First-principles data

Compound	Space group	Case	Method	Remark	Result
GaAs	-	As vacancy (VAs)	r2SCAN with HSE06 band edges	-	ZPL (h⁺ capture at q = 0) 0.73 eV; structural relaxation energy after a defect of charge 0 captures a hole 0.56 eV; average phonon energy for hole capture in charge state 0 12 meV; lower bound on the electron–phonon coupling strength (Huang–Rhys S) for hole capture at defect charge 0 46.7; ΔE_b (classical, nonradiative hole capture, q = 0) 0.01 eV
BaGaF5	P212121	Si on Ga's site	r2SCAN with HSE06 band edges	further charges may be stable	ZPL (h⁺ capture at q = 0) 6.50 eV; structural relaxation energy after a defect of charge 0 captures a hole 2.69 eV; average phonon energy for hole capture in charge state 0 45 meV; lower bound on the electron–phonon coupling strength (Huang–Rhys S) for hole capture at defect charge 0 59.8; ΔE_b (classical, nonradiative hole capture, q = 0) 1.34 eV; E_em (radiative h⁺ capture, initial charge 0) 3.80 eV
KZn4P3	R-3m	Ni on Zn's site, site 6c at 0 0 0.2	r2SCAN with HSE06 band edges	-	ZPL (h⁺ capture at q = -2) 0.83 eV; structural relaxation energy after a defect of charge -2 captures a hole 0.30 eV; average phonon energy for hole capture in charge state -2 25 meV; lower bound on the electron–phonon coupling strength (Huang–Rhys S) for hole capture at defect charge -2 12.4; ΔE_b (classical, nonradiative hole capture, q = -2) 0.22 eV; E_em (radiative h⁺ capture, initial charge -2) 0.52 eV
Sr2ZnMoO6	I4/m	interstitial H	r2SCAN with HSE06 band edges	further charges may be stable	ZPL (h⁺ capture at q = 0) 3.05 eV; structural relaxation energy after a defect of charge 0 captures a hole 0.81 eV; average phonon energy for hole capture in charge state 0 74 meV; lower bound on the electron–phonon coupling strength (Huang–Rhys S) for hole capture at defect charge 0 11.0; ΔE_b (classical, nonradiative hole capture, q = 0) 1.54 eV; E_em (radiative h⁺ capture, initial charge 0) 2.24 eV
KGaH₄	Pnma	Sr at the K position (SrK)	r2SCAN with HSE06 band edges	-	ZPL (h⁺ capture at q = -1) 4.60 eV; structural relaxation energy after a defect of charge -1 captures a hole 1.67 eV; E_em (radiative h⁺ capture, initial charge -1) 2.93 eV; emission FWHM at room temperature for hole capture in charge state -1 0.83 eV
Ga₃AlP₄	P4̄3m	Ga vacancy (VGa)	r2SCAN with HSE06 band edges	-	zero-phonon line (ZPL) for electron capture at q = -1 1.21 eV; Franck-Condon shift d_FC for capture of an electron by a center of charge -1 0.23 eV; average phonon energy for electron capture in charge state -1 27 meV; lower-bound estimate of the Huang–Rhys parameter S for electron trapping in charge state -1 8.6; classical electron capture barrier ΔE_b (initial charge -1) 1.02 eV; peak emission energy E_em for electron capture at charge -1 (if radiative) 0.97 eV
HfS₃	P2₁/m	Hf vacancy (VHf)	r2SCAN+rVV10 with HSE06 band edges	-	ZPL (h⁺ capture at q = -2) 1.33 eV; structural relaxation energy after a defect of charge -2 captures a hole 0.17 eV; average phonon energy for hole capture in charge state -2 33 meV; lower bound on the electron–phonon coupling strength (Huang–Rhys S) for hole capture at defect charge -2 5.2; ΔE_b (classical, nonradiative hole capture, q = -2) 1.94 eV; E_em (radiative h⁺ capture, initial charge -2) 1.16 eV
Sr2AlNbO6	Fm-3m	Sr vacancy	r2SCAN with HSE06 band edges	further charges may be stable	zero-phonon line (ZPL) for electron capture at q = -1 4.02 eV; Franck-Condon shift d_FC for capture of an electron by a center of charge -1 1.23 eV; average phonon energy for electron capture in charge state -1 61 meV; lower-bound estimate of the Huang–Rhys parameter S for electron trapping in charge state -1 20.0; classical electron capture barrier ΔE_b (initial charge -1) 1.59 eV; peak emission energy E_em for electron capture at charge -1 (if radiative) 2.80 eV
Ca3In2Si3O12	Ia-3d	Si vacancy	r2SCAN with HSE06 band edges	further charges may be stable	ZPL (h⁺ capture at q = -1) 3.01 eV; structural relaxation energy after a defect of charge -1 captures a hole 1.77 eV; average phonon energy for hole capture in charge state -1 36 meV; lower bound on the electron–phonon coupling strength (Huang–Rhys S) for hole capture at defect charge -1 49.2; ΔE_b (classical, nonradiative hole capture, q = -1) 0.22 eV; E_em (radiative h⁺ capture, initial charge -1) 1.24 eV
Mg₂InSbN₄	Pmn2₁	Mg vacancy (VMg)	r2SCAN with HSE06 band edges	further charges may be stable	zero-phonon line (ZPL) for electron capture at q = +1 1.14 eV; Franck-Condon shift d_FC for capture of an electron by a center of charge +1 0.85 eV
ABW-type RbAlSiO₄	-	Rb vacancy (VRb)	r2SCAN with HSE06 band edges	further charges may be stable	zero-phonon line (ZPL) for electron capture at q = 0 4.73 eV; Franck-Condon shift d_FC for capture of an electron by a center of charge 0 1.38 eV; average phonon energy for electron capture in charge state 0 81 meV; lower-bound estimate of the Huang–Rhys parameter S for electron trapping in charge state 0 17.2; classical electron capture barrier ΔE_b (initial charge 0) 2.02 eV; peak emission energy E_em for electron capture at charge 0 (if radiative) 3.35 eV
Zn₂TiO₄	P4₃22	F at the O position (FO), site 8d at 0.02 0.26 0.25	r2SCAN with HSE06 band edges	further charges may be stable	ZPL (h⁺ capture at q = 0) 3.54 eV; structural relaxation energy after a defect of charge 0 captures a hole 0.83 eV; average phonon energy for hole capture in charge state 0 67 meV; lower bound on the electron–phonon coupling strength (Huang–Rhys S) for hole capture at defect charge 0 12.3; ΔE_b (classical, nonradiative hole capture, q = 0) 2.23 eV; E_em (radiative h⁺ capture, initial charge 0) 2.71 eV
cristobalite-type BAsO4	I-4	Mo on As's site	r2SCAN with HSE06 band edges	-	ZPL (h⁺ capture at q = 0) 3.90 eV; structural relaxation energy after a defect of charge 0 captures a hole 1.11 eV; average phonon energy for hole capture in charge state 0 113 meV; lower bound on the electron–phonon coupling strength (Huang–Rhys S) for hole capture at defect charge 0 9.8; ΔE_b (classical, nonradiative hole capture, q = 0) 1.75 eV; E_em (radiative h⁺ capture, initial charge 0) 2.79 eV
BaGa₄O₇	Pmn2₁	N at the O position (NO), site 4b at 0.23 0.85 0.36	r2SCAN with HSE06 band edges	-	zero-phonon line (ZPL) for electron capture at q = 0 2.53 eV; Franck-Condon shift d_FC for capture of an electron by a center of charge 0 1.34 eV; average phonon energy for electron capture in charge state 0 49 meV; lower-bound estimate of the Huang–Rhys parameter S for electron trapping in charge state 0 27.2; classical electron capture barrier ΔE_b (initial charge 0) 0.26 eV; peak emission energy E_em for electron capture at charge 0 (if radiative) 1.19 eV
SrS₂	I4/mcm	P at the S position (PS)	r2SCAN with HSE06 band edges	further charges may be stable	zero-phonon line (ZPL) for electron capture at q = 0 1.59 eV; Franck-Condon shift d_FC for capture of an electron by a center of charge 0 0.52 eV; average phonon energy for electron capture in charge state 0 38 meV; lower-bound estimate of the Huang–Rhys parameter S for electron trapping in charge state 0 13.8; classical electron capture barrier ΔE_b (initial charge 0) 0.55 eV; peak emission energy E_em for electron capture at charge 0 (if radiative) 1.07 eV
Zn₂VN₃	Cmc2₁	O at the N position (O_N), site 8b at 0.15 0.18 0.39	r2SCAN with HSE06 band edges	further charges may be stable	ZPL (h⁺ capture at q = 0) 2.19 eV; structural relaxation energy after a defect of charge 0 captures a hole 0.28 eV; average phonon energy for hole capture in charge state 0 86 meV; lower bound on the electron–phonon coupling strength (Huang–Rhys S) for hole capture at defect charge 0 3.2; ΔE_b (classical, nonradiative hole capture, q = 0) 3.30 eV; E_em (radiative h⁺ capture, initial charge 0) 1.91 eV